Calculated properties

## Sn2InCu4Sb (space group No. 25)
r²SCAN+rVV10 results
ΔH_f: 0.06 eV atom⁻¹

## HfSe (space group No. 63)
vdW-DF3-opt2 results
remark: doubtful: it includes the strain energy of another functional's geometry
ΔH_f: -1.14 eV atom⁻¹

## V2Hf3C4N (space group No. 160)
MACE-MPA-0 (machine-learned potential) results
ΔH_f: -0.88 eV atom⁻¹

## Pb3BaO4 (space group No. 65)
mBEEF results
ΔH_f: -1.44 eV atom⁻¹

## TaGe (space group No. 216)
DFT (LDA) results
ΔH_f: 1.13 eV atom⁻¹

## SnPbSe3 (space group No. 38)
WC results
remark: doubtful: it includes the strain energy of another functional's geometry
ΔH_f: -0.23 eV atom⁻¹

## V5NbC4 (space group No. 83)
DFT-HSE06 results
ΔH_f: -0.37 eV atom⁻¹

## PbSnS2 (space group P4/mmm)
DFT-r2SCAN results
ΔH_f: -0.54 eV atom⁻¹

## GeH3F (space group No. 14)
rVV10 results
ΔH_f: -0.56 eV atom⁻¹

## GaTi5 (space group No. 65)
optB86b-vdW results
remark: doubtful: it includes the strain energy of another functional's geometry
ΔH_f: -0.21 eV atom⁻¹

## Ni3SrB (space group No. 74)
DFT-r2SCAN results
ΔH_f: -0.21 eV atom⁻¹

## AgCu3Zr2Ge4 (space group No. 21)
revTPSS results
remark: doubtful: it includes the strain energy of another functional's geometry
ΔH_f: -0.32 eV atom⁻¹

## BeRbP (space group No. 194)
DFT-r2SCAN results
ΔH_f: -0.50 eV atom⁻¹

## Sr2NI (space group No. 166)
DFT-r2SCAN results
ΔH_f: -1.37 eV atom⁻¹

## TlScSe2O8 (space group No. 164)
MS0 results
remark: doubtful: it includes the strain energy of another functional's geometry
ΔH_f: -1.45 eV atom⁻¹

## Sn2RbCsO3 (space group No. 166)
r²SCAN-L results
ΔH_f: -1.56 eV atom⁻¹

## SiS2 (space group No. 194)
r²SCAN+D3(BJ) results
ΔH_f: -0.22 eV atom⁻¹
measured: SiS2 (Ibam): formation enthalpy = -250.6 kJ/mol, or -0.8658 eV/atom (298 K)

## SnIn2Zn6Sc6 (space group No. 12)
DFT-PBEsol results
ΔH_f: -0.45 eV atom⁻¹

## ordered Hf0.5Zr0.5Ga (space group No. 5)
DFT-PBEsol results
ΔH_f: -0.63 eV atom⁻¹

## NiFePt2Co6 (space group No. 38)
DFT-r2SCAN results
ΔH_f: -0.01 eV atom⁻¹

## ZnAl2SnO6 (space group R3), R3 order with 77% unlike pairs
DFT-HSE06 results
ΔH_f: -2.35 eV atom⁻¹

## Ga5Tl3C6 (space group No. 6)
DFT-PBEsol results
ΔH_f: 1.03 eV atom⁻¹

## Sn2Mn3Se2 (space group No. 166)
WC results
remark: doubtful: it includes the strain energy of another functional's geometry
ΔH_f: -0.24 eV atom⁻¹

## FeB-type HfSi (space group No. 62)
r²SCAN-L results
remark: doubtful: it includes the strain energy of another functional's geometry
ΔH_f: -0.75 eV atom⁻¹
measured: formation enthalpy = -34 kcal/mol (298 K, listed as formation energy)